Calculated properties

Task: estimate the GGA-PBEsol result for Ba2ZnMoO6 (Fm-3m) (biaxially strained by -2.25% in the (001) plane, cell otherwise fixed).
Answer: mean distance to the nearest neighbour 2.096 Å, shortest distance from O to its first shell of neighbours 1.902 Å and longest distance from O to its first shell of neighbours 2.118 Å

Q: What does PBE+D3(BJ) give for ordered W0.5Mo0.5SeTe (P21/m) (+2.25% strain along [100], no Poisson relaxation)?
A: The mean distance to the nearest neighbour is 2.616 Å, the shortest distance from Se to its first shell of neighbours is 2.503 Å and the longest distance from Se to its first shell of neighbours is 2.555 Å.

Q: What does LDA give for a freestanding sheet of ordered MoSe0.5S1.5 (-0.8% in-plane biaxial strain)?
A: The mean distance to the nearest neighbour is 2.388 Å, the height between the outermost atoms is 3.272 Å, the shortest distance from Mo to its first shell of neighbours is 2.364 Å and the longest distance from Mo to its first shell of neighbours is 2.494 Å.

Task: estimate the GGA-PBEsol result for InScZnO4 (R3m) (at the lattice parameters of InGaZnO4).
Answer: mean distance to the nearest neighbour 1.977 Å and mean distance from the Sc site to its 5 nearest neighbours 1.973 Å

Task: estimate the GGA-PBE result for InAuS3 (C2/c) (biaxially strained by +2.4% in the (100) plane, cell otherwise fixed).
Answer: mean distance to the nearest neighbour 2.427 Å, shortest distance from In to its first shell of neighbours 2.585 Å and longest distance from In to its first shell of neighbours 2.998 Å

Task: estimate the PBE+D3(BJ) result for Ga4N3P (P3m1).
Answer: mean distance to the nearest neighbour 2.028 Å, lattice constant a 3.210 Å and mean distance from the Ga site to its 3 nearest neighbours 2.028 Å

Task: estimate the GGA-PBEsol result for CoNiSi4 (P4/mmm) (biaxially strained by -4.5% in the (001) plane, cell otherwise fixed).
Answer: mean distance to the nearest neighbour 2.232 Å, shortest distance from Co to its first shell of neighbours 2.228 Å and longest distance from Co to its first shell of neighbours 2.228 Å

Q: What does GGA-PBE give for VTiGe2 (Pmmn) (at the lattice parameters of HfTiGe2)?
A: The mean distance to the nearest neighbour is 2.678 Å and the mean distance from the V site to its 12 nearest neighbours is 2.961 Å.

Task: estimate the GGA-PBEsol result for Sn3Sb (Pm) (at the lattice parameters of Bi3Sb).
Answer: mean distance to the nearest neighbour 3.062 Å and mean distance from the Sn site to its 6 nearest neighbours 3.229 Å

Task: estimate the GGA-PBE result for a sheet of VAsCl (on the lattice of VAsBr).
Answer: mean distance to the nearest neighbour 2.497 Å, height between the outermost atoms 2.970 Å and mean distance from the Cl site to its 3 nearest neighbours 2.540 Å

Q: What does rev-vdW-DF2 give for a freestanding sheet of Mo3Se4Te2?
A: The mean distance to the nearest neighbour is 2.599 Å, the height between the outermost atoms is 17.49 Å, the lattice constant a is 3.348 Å and the mean distance from the Mo site to its 6 nearest neighbours is 2.625 Å.

Q: What does GGA-PBEsol give for SrCdZnAs2 (P3m1) (+3% biaxial strain in the (0001) plane, other dimensions held)?
A: The mean distance to the nearest neighbour is 2.783 Å, the shortest distance from Sr to its first shell of neighbours is 3.178 Å and the longest distance from Sr to its first shell of neighbours is 3.208 Å.

Q: What does GGA-PBEsol give for Pt6Si2Ge (P-6) ([0001]–[11-20] shear strain: +5.4%)?
A: The mean distance to the nearest neighbour is 2.454 Å, the shortest distance from Ge to its first shell of neighbours is 2.423 Å and the longest distance from Ge to its first shell of neighbours is 2.427 Å.

Task: estimate the GGA-PBE result for NiHI (P63/mmc) (at the lattice parameters of VHI).
Answer: mean distance to the nearest neighbour 2.116 Å and mean distance from the Ni site to its 2 nearest neighbours 1.787 Å

Q: What does GGA-PBE give for a sheet of ZrSnTe4 (+0.8% biaxial strain in its plane)?
A: The mean distance to the nearest neighbour is 2.933 Å, the height between the outermost atoms is 3.554 Å, the shortest distance from Te to its first shell of neighbours is 2.922 Å and the longest distance from Te to its first shell of neighbours is 3.073 Å.

Q: What does GGA-PBE give for a freestanding sheet of Sn2TiS6?
A: The mean distance to the nearest neighbour is 2.506 Å, the height between the outermost atoms is 2.887 Å, the lattice constant a is 6.298 Å and the mean distance from the Ti site to its 6 nearest neighbours is 2.484 Å.

Q: What does GGA-PBEsol give for FeMoSi2 (P21) ([010]–[100] shear strain: +1.5%)?
A: The mean distance to the nearest neighbour is 2.330 Å, the shortest distance from Fe to its first shell of neighbours is 2.253 Å and the longest distance from Fe to its first shell of neighbours is 2.906 Å.

Q: What does GGA-PBEsol give for a freestanding sheet of ordered W0.5Mo0.5Se2?
A: The mean distance to the nearest neighbour is 2.518 Å, the height between the outermost atoms is 3.337 Å, the lattice constant a is 3.269 Å, the lattice constant b is 5.663 Å and the mean distance from the Se site to its 3 nearest neighbours is 2.519 Å.

Task: estimate the GGA-PBEsol result for Cs2LuAgI6 (Fm-3m) ([110]–[001] shear strain: +0.75%).
Answer: mean distance to the nearest neighbour 3.186 Å, shortest distance from Lu to its first shell of neighbours 2.940 Å and longest distance from Lu to its first shell of neighbours 2.940 Å

Q: What does GGA-PBE give for ScS (Fm-3m) (on the lattice of LaS)?
A: The mean distance to the nearest neighbour is 2.939 Å and the mean distance from the Sc site to its 6 nearest neighbours is 2.939 Å.

Task: estimate the GGA-PBEsol result for a freestanding sheet of boron antimonide.
Answer: mean distance to the nearest neighbour 2.143 Å, height between the outermost atoms 0.000 Å, lattice constant a 3.712 Å and mean distance from the Sb site to its 3 nearest neighbours 2.143 Å

Task: estimate the GGA-PBE result for LiCo3C (Pm-3m) (at the lattice parameters of ScCo3C).
Answer: mean distance to the nearest neighbour 2.059 Å and mean distance from the Li site to its 12 nearest neighbours 2.689 Å

Q: What does GGA-PBE give for GaInO3 (P63/mmc) (at the lattice parameters of ScInO3)?
A: The mean distance to the nearest neighbour is 2.084 Å and the mean distance from the Ga site to its 5 nearest neighbours is 2.027 Å.

Q: What does r²SCAN give for a freestanding sheet of Mo2ReS3Se3 (-0.75% in-plane biaxial strain)?
A: The mean distance to the nearest neighbour is 2.424 Å, the height between the outermost atoms is 3.356 Å, the shortest distance from Se to its first shell of neighbours is 2.516 Å and the longest distance from Se to its first shell of neighbours is 2.540 Å.